unsupported 5-cation-layer slab model of the rutile (P42/mnm) TiO2 (100) surface, clean surface
functional: HSE06 on r²SCAN+rVV10 geometries
remark: not checked against measurements
surface energy σ (mean of both faces): 0.80 J m-2
absolute electrostatic potential energy difference between the vacuum regions on either side of the slab: 0.00 eV

gaseous AlH(OiPr), name: hydrido(isopropoxo)aluminium
functional: ωB97M-V//ωB97X-D3(BJ)
Al 3p character of the added electron's orbital in the geometry-optimised anion: 46 %
Al 3s character of the added electron's orbital in the geometry-optimised anion: 34 %
H 1s character of the added electron's orbital in the geometry-optimised anion: 14 %
RMS radius of the excess-electron orbital in the relaxed anion: 2.0 Å

gas-phase dissociation SiH3(OiPr) → SiH3 + OiPr
functional: CCSD(T)//ωB97X-D3(BJ)
remark: not checked against measurements
BDE at 0 K: 4.80 eV

perovskite-type SrTiO3 incorporating 2 H in the interstices and 1 vacancy on the Sr sublattice per 8 formula units, most stable of the arrangements considered, mechanically free, symmetry Pm
functional: r²SCAN+rVV10
remark: not checked against measurements
fractional contribution of oxygen to the valence band edge: 0.98
fractional contribution of titanium to the conduction band edge: 0.94

ZnInGaO4 [R3m], substitutional La impurity at the Zn site, ordered structure, +1 charge state, defect concentration 1×10²⁰ cm⁻³, electron-phonon scattering neglected
functional: HSE06 (partly with r²SCAN force constants) + T-matrix and Boltzmann transport
remark: the same calculation in r2SCAN missed its lab check on dopants that give free carriers; the real, disordered material conducts heat much less well
mean rate of pure mass-difference scattering of phonons by defects at 0.5 THz: 0.0063 ns⁻¹
mean rate of pure mass-difference scattering of phonons by defects at 1 THz: 0.12 ns⁻¹
mean rate of pure mass-difference scattering of phonons by defects at 1.5 THz: 0.84 ns⁻¹
mean rate of pure mass-difference scattering of phonons by defects at 2 THz: 5.5 ns⁻¹
mean rate of pure mass-difference scattering of phonons by defects at 3 THz: 35 ns⁻¹
mean rate of pure mass-difference scattering of phonons by defects at 4 THz: 45 ns⁻¹

gas-phase protolysis Ir(C2H4)2Cp + HCOOH → Ir(C2H4)2(HCOO) + CpH
functional: r²SCAN-D4//ωB97X-D3(BJ)
remark: the same calculation in ωB97M-V missed its lab check on transition metals' reaction enthalpies
reaction enthalpy ΔHr (298 K): 84.3 kJ mol⁻¹

am-In2O3, O atom (bonded to 5 In; to 4 In without the defect; 2.51 Å from the defect) at an O vacancy holding one H (charge +1; as H on metal; the missing O was bonded to 4 In; nearest metals In at 1.8 Å, In at 2.6 Å, In at 2.6 Å, In at 3.6 Å and In at 3.6 Å)
functional: r2SCAN
remark: such values missed their lab check; a learned potential made the glass; includes a lasting rearrangement of the glass
C_Q (e²qQ/h) of ¹⁷O: 2.83 MHz
quadrupole asymmetry parameter η: 0.78

2H-WS2 (P63/mmc) with V on 4.17% of the W sites (7.7×10²⁰ cm⁻³), bulk layered crystal, periodic array of neutral dopants, at the undoped r2SCAN+rVV10 lattice, no spin-orbit coupling
functional: TASK on r²SCAN+rVV10 geometries
remark: not checked against measurements
VBM energy of the doped crystal relative to the pristine VBM, after alignment at the host cores: 0.105 eV
spectral weight PKm(k) of the valence band edge state: 96 %
percentage contribution of vanadium to the valence band maximum (VBM): 7.9 %
dopant-induced CB edge shift (host-core reference): 0.033 eV
conduction-band-edge spectral weight after doping: 97 %
atom-projected weight of V at the conduction band edge EC: 6.2 %

CF2 adsorption complex on clean Pd(111), not dissociated, surface concentration 0.95E14 cm-2
functional: r²SCAN+rVV10
net atoms-in-molecules (Bader) charge on the adsorbate: -0.18 e
work function change upon adsorption: 0.06 eV

Te-substituted GaN (P63mc, N-site dopant fraction 2.78%, dopant concentration 1.2×10²¹ cm⁻³), non-SOC calculation, ordered array of neutral impurities, host at its undoped r2SCAN lattice constants
functional: LAK on r²SCAN geometries
remark: the same calculation in HSE06 missed its lab check
optical effective mass of electrons m*_opt: 0.476 mₑ
unscreened plasma frequency: 1.88 eV

OBO* → BO* + O* on Ru(0001)
functional: rev-vdW-DF2
remark: this method missed its lab check
activation energy (Ea) relative to the adsorbed reactant state: 1.03 eV

clean W(110) surface, tetraisopropoxohafnium adsorbed, simulation cell cross-section 1.48 nm²
functional: RPBE//r²SCAN+rVV10
remark: not checked against measurements
molecular E_ads, negative for exothermic adsorption: -0.01 eV

a-In–Ga–Zn–O with cation ratio In:Ga:Zn = 1:3:6, 42 Zn atoms, defect-free, melt-quenched sample 1
functional: r2SCAN
remark: not checked against measurements; a learned potential made the glass
mean initial-state 1s binding energy of the 30 Zn atoms bound to 4 O minus that of all Zn atoms: -0.01 eV
mean initial-state 1s binding energy of the 10 Zn atoms bound to 5 O minus that of all Zn atoms: -0.08 eV

gas-phase DEA reaction IF2 + e⁻ → IF + F⁻
functional: CCSD(T)//ωB97X-D3(BJ)
remark: not checked against measurements
thermochemical reaction threshold ΔE(0 K): -1.31 eV

monoclinic HfO2, complex of a substitutional N impurity at the O site and a substitutional C impurity at the O site, charge +2, spin 1/2, on the O site with 3 Hf at a mean 2.08 Å and the O site with 3 Hf at a mean 2.08 Å, about C1 symmetry, nucleus: Hf with 6 O at 2.03 to 2.21 Å and 1 N at 2.37 Å, 3.5 Å from the atom with the most spin
functional: r²SCAN on HSE06 geometries
atomic spin population (Voronoi partitioning): 0.020 electrons

vacancy-compensated Co-doped HfO2 (monoclinic, P21/c) with 9.38% Co on cation sites and 4.69% vacancies on O sites, zero pressure, one Hf29Co3O61 SQS
functional: r2SCAN
remark: not checked against measurements
E − E_Pca2_1: -53.4 meV per formula unit

alpha-Al2O3, complex of a substitutional N impurity at the O site and a substitutional Cl impurity at the O site, charge +2, atom: N with 1 Cl at 1.80 Å and 4 Al at 1.98 to 2.23 Å, part of the defect
functional: HSE06 ΔSCF on r²SCAN geometries
remark: such values missed their lab check; less sure, as charge may have moved towards the hole
N 1s XPS chemical shift vs. N on the O site (q = -1): 5.71 eV

polar orthorhombic (Pca21) Hf0.5Zr0.5O2 with Mn on 3.12% of the cation sites and compensating vacancies on 1.56% of the O sites, stress-free, one Zr16Hf15MnO63 SQS, monodomain, 1 = long axis, 3 = polarization direction with fluorite as the nonpolar reference
functional: PBEsol
remark: not checked against measurements
stiffness tensor element c44: 79 GPa
stiffness tensor element c55: 80 GPa
stiffness tensor element c66: 116 GPa

ScNi [Pm-3m], r2SCAN-relaxed structure
functional: HSE06 + Boltzmann transport with a constant mean free path
remark: not checked against measurements
orbital magnetoresistance with the field perpendicular to the current (three-axis average, field × mean free path = 100 T nm): 0.39 %
orbital magnetoresistance with the field perpendicular to the current (three-axis average, field × mean free path = 1000 T nm): 13 %
orbital LMR at B × MFP = 100 T nm (mean of three axes): 0.28 %
orbital LMR at B × MFP = 1000 T nm (mean of three axes): 8.3 %

otherwise H-terminated Si(001)-(2×1), reaction SiCl2(g) → SiCl2* (addition to dangling bonds; the Si atom bridges the two sites) at the two atoms of one dimer (bare Ge and bare Ge), periodic surface cell, 2.36 nm²
functional: r²SCAN+rVV10
remark: this method missed its lab check on barriers; no saddle was found; the barrier from the intact adsorbed state is unknown
activation energy relative to the initial point of the path: 0.00 eV

Ti(NMe2)4 adsorbed on Mo(110), with half a layer of O in threefold hollows (2×1), not dissociated, surface concentration 0.89E14 cm-2
functional: r²SCAN+rVV10
remark: at best metastable, as a reacted form is lower in r2SCAN+rVV10
shortest N(adsorbate)-Mo(surface) bond length: 2.35 Å
shortest Ti(adsorbate)-O(surface) bond length: 2.07 Å
largest change in Ti–N bond distance upon adsorption: 0.335 Å
largest change in C–N bond distance upon adsorption: 0.031 Å

gaseous Ir(OH), name: hydroxoiridium
functional: r²SCAN-D4//ωB97X-D3(BJ)
remark: not checked against measurements
adiabatic ionization potential: 8.73 eV

oxygen vacancy (V_O) in amorphous indium gallium zinc oxide with In:Ga:Zn = 1:3:2, site mean, EF set to the CBM, μ = ½E(O2)
functional: HSE06 (relaxed in HSE06)
remark: a learned potential made the glass; not checked against measurements
E_f (q = +2): 4.28 eV
E_f (q = 0): 3.63 eV

SiO2 (amorphous, 4.1 surface OH per nm²), C atom (in C4H12N, which has no bond to the surface; bonded to 3 H and C; 2.6 Å above the adsorbate-free surface's top heavy atom) of reacted HNEt2 (turned into C4H12N (with H from the slab, with no bond to the surface)), surface coverage 0.69 nm⁻²
functional: r²SCAN ΔSCF on r²SCAN+rVV10 geometries
remark: its lab check passed, but had no case like this; one small patch, and a learned potential made the glass; the surface is metastable, as it has a lower form; other products may be lower
C 1s core ionization energy (relative to the vacuum level of the surface with no adsorbate, calibrated using one experimental peak): 291.31 eV